{"compound": "ordered Al0.25Ga0.75As0.5Sb0.5", "space_group": "#1", "system": "P1 site ordering, fraction of unlike pairs = 42%", "method": "PET-OMat-S (machine-learned potential)", "E_form [eV/atom]": -0.2}
{"compound": "Sc3In2AlN6", "space_group": "#156", "method": "revPBE", "calculated lowest direct band-gap energy E_dir [eV]": 1.304}
{"compound": "TiAsCl", "space_group": "P3m1", "system": "-1% biaxial strain in the (0001) plane", "method": "PBE+D3(BJ)", "lowest optical phonon frequency at Γ (imaginary shown as negative) [cm^-1]": 141.7}
{"compound": "W4VN5", "space_group": "I4/m", "system": "at 1.5 GPa", "method": "DFT (PBE)", "remark": "doubtful", "density of states within about 0.2 eV of the Fermi energy [states/eV per atom]": 0.526, "maximum local spin moment [Bohr magnetons]": 1.650}